Computed values

According to HISS, an O vacancy near the interface of SiO2 on Si(110) (0.7 Å into the amorphous SiO2 from interface 1, at a site bonded to 2 Si) (remark: one site in one model; shallow levels aren't counted) has a charge state stable for all Fermi levels in the Si band gap of 0.00 e.